Calculated properties

formula; symmetry; case; functional; remark; result
Zn7Ga3; P-1; -; GGA-PBEsol; -; Debye temperature ΘD from the average sound velocity 206.3 K
CoGeTe; Pbca; neutral missing Te atom (v_Te), 24-atom cell, from the pure elements; GGA-PBEsol; -; defect formation energy 3.10 eV
Na2KP; Pmmn; (100)-oriented surface, 9.8 Å film; GGA-PBEsol; -; ionization potential 3.12 eV
Mo10Ta; C2/m; neutral Ta antisite on the Mo site (Ta_Mo) (site 3 of 5), 33-atom cell; r²SCAN; -; average DOS within approximately ±0.4 eV of the Fermi level 0.517 states/eV per atom
Al3In5Sb8; Pm; neutral missing Sb atom (v_Sb) (site 8 of 8), 32-atom cell, from the pure elements; LDA; doubtful: it includes the strain energy of another functional's geometry; defect formation energy 2.56 eV
delta-Ni2Al3; -; aluminum-site bismuth (6-fold site), substituted fraction x = 1/18; HSE; -; average DOS within approximately ±0.4 eV of the Fermi level 0.208 states/eV per atom
SnPd6Mn2; P-1; Ti-on-Mn substitution (Ti_Mn), 1 in 8; r²SCAN; doubtful: it includes the strain energy of another functional's geometry; ΔE_sub -0.70 eV
TaMgSrBaO6; F-43m; -; SCAN+rVV10; -; average DOS within approximately ±0.4 eV of the Fermi level 0.670 states/eV per atom
Cu2RhBa; R3m; Sr-on-Ba substitution (Sr_Ba), 1 in 8; GGA-PBEsol; -; ΔE_sub -0.02 eV
β-H3Fe2O3Cl; -; Cr-on-Fe substitution (Cr_Fe) (4-fold site), 1 in 8; HISS; -; "calculated max. energy gap near EF 4.390 eV; calculated electronic gap between occupied and empty levels 4.390 eV; total magnetization of the cell 32 μ_B; maximum local spin moment 3.621 μ_B"
Nb5Te4; I4/m; -; WC; -; average DOS within approximately ±0.4 eV of the Fermi level 0.635 states/eV per atom
SnLu2Cl2; P-3m1; two-dimensional structure, 1 layer; r²SCAN; doubtful: it includes the strain energy of another functional's geometry; formation energy -1.58 eV per atom